Calculated properties

Al2NP (P3m1, No. 156)
functional: GGA-PBEsol
lowest optical phonon frequency at Γ (imaginary shown as negative): 145.2 cm^-1

BiAsTe3 (Cm, No. 8)
functional: rVV10
enthalpy of formation: -0.1 eV/atom

CaRb2Cl2I2 (I4/mmm, No. 139), P = 4.5 GPa
functional: r²SCAN
remark: without LO-TO splitting
highest phonon wavenumber at q = 0 (without LO–TO splitting): 380 cm^-1

half-Heusler PdTiGe
functional: GGA-PBEsol
enthalpy of formation: -0.7 eV/atom

Pb4SnSe2Te3 (R3m, No. 160)
functional: GGA-PBEsol
Debye temperature from elastic constants: 200.3 K

Ca2SrS3 (P-3m1, No. 164)
functional: PET-OMAD-S (machine-learned potential)
incompressibility: 57 GPa

ZnRh2Hf (I4/mmm, No. 139), lattice fixed to that of TaRh2Zn
functional: r²SCAN
density of states within about 0.2 eV of the Fermi energy: 0.381 states/eV per atom
mean carrier speed at the Fermi energy: 6.661 10⁵ m/s

W3ZrSe7Te (P3m1, No. 156)
functional: r2SCAN+D3(BJ)
enthalpy of formation: -0.7 eV/atom

Al4In3P4Sb3 (R3m, No. 160)
functional: PET-OMat-S (machine-learned potential)
lowest optical phonon frequency at Γ (imaginary shown as negative): 16.49 cm^-1

Hg3PClI2 (Pm, No. 6)
functional: GGA-PBEsol
remark: without LO-TO splitting
highest phonon wavenumber at q = 0 (without LO–TO splitting): 333 cm^-1

N (C2/c), +2% uniaxial strain along [001], other dimensions held
functional: PBEsol+D3
remark: doubtful: it relaxed to a cell whose proportions differ from the given one's by over 8%
σ_uniaxial (tensile > 0): 0.278 GPa

MoWGe4 (C2/m, No. 12)
functional: GGA-PBEsol
density of states within about 0.2 eV of the Fermi energy: 0.261 states/eV per atom
unscreened plasma energy averaged over polarisation directions: 2.803 eV
directionally averaged resistivity–mean free path product: 30.26 10⁻¹⁶ Ω m²

HgAg2GeSe3Te (Cm, No. 8), P = 4 GPa
functional: PET-OMAD-S+D3(BJ) (machine-learned potential)
lowest optical phonon frequency at Γ (imaginary shown as negative): 22.12 cm^-1

AgScSe2 (R3m, No. 160), +3% uniaxial strain parallel to [0001]
functional: r²SCAN
energy difference ΔE with respect to the unstrained lattice: 6.285 meV/atom
σ_uniaxial (tensile > 0): 2.853 GPa

Cs3Rb3Cl2Br4 (C2)
functional: vdW-DF2
mean atomic volume: 44 Å3/atom

MoHfSi4C6 (Pmm2, No. 25)
functional: r²SCAN
mean atomic volume: 12 Å3/atom